r²SCAN predicts that Fe1 Sb6 Th2 Y1 (C2, monoclinic) has a maximum local magnetic moment of 2.59 μB, a spontaneous magnetization of 0.00 T, an abs((N_↑ − N_↓)/(N_↑ + N_↓)) at EF of 0.0 % and an energy of the lowest non-ferromagnetic order relative to the ferromagnetic state of -80.9 meV per magnetic atom.
G0W0 with the Bethe-Salpeter equation (from r²SCAN) predicts that Cs2 Ga1 S4 Sc1 (C2, monoclinic) has a calculated optical energy gap from BSE on top of G0W0 of 4.01 eV, a lowest direct excitonic transition energy from G₀W₀ and the Bethe–Salpeter equation of 4.01 eV and a calculated exciton binding energy included in the optical gap of 1.01 eV.
r²SCAN+U gives Mn3 O6 Ti1 (R3, rhombohedral) a calculated density of 4.84 g/cm^3.
DD-r²SCANH with spin-orbit coupling gives BaCa3As2O (I4mm) a DD-r2SCANH minimum direct gap minus fundamental gap of 0.00 eV.
r²SCAN gives Ag1 O8 Tl1 W2 (P2, monoclinic) a calculated density of 8.67 g/cm^3, an energy relative to competing phases of -5 meV/atom and a cohesive energy of the solid of 5.37 eV/atom.
constrained RPA (on PBEsol's bands without spin) gives Li2AlCrO4 (R-3m) a cRPA Hubbard U for the frontier d bands of 4.1 eV, a constrained-RPA Hund's rule coupling in the frontier d manifold of 0.46 eV, a correlation strength U/W of the frontier d bands from constrained RPA of 2.13 and an ion-to-ion electron-transfer cost over the orbitals' spread due to hopping of 2.31.
r²SCAN gives K3NaH4 (Pm-3m) a shear modulus of elasticity of 12.5 GPa and a modulus of elasticity in tension of 30 GPa.
r²SCAN gives Al4 Co2 Fe3 W1 (P4/nmm, tetragonal) a formation energy per atom of -0.29 eV/atom.
r²SCAN+U gives Cr2 O12 Si5 (C222, orthorhombic) an atomic volume of 14.2 A^3/atom.
r²SCAN+rVV10 gives H1 O2 Y1 (Cmc21, orthorhombic) a total magnetic moment per atom of 0.00 Bohr magnetons per atom.
r²SCAN+rVV10 predicts that Ge1 S2 Sn1 (P63mc, hexagonal) has an atomic volume of 23.6 A^3/atom.
r²SCAN+rVV10 predicts that Br1 Cl1 Co2 Se2 (Pmm2, orthorhombic) has a calculated density of 5.44 g/cm^3, an energy relative to competing phases of 112 meV/atom, a cohesive energy of the solid of 3.52 eV/atom and a DOS at the Fermi level of 0.16 per eV per atom.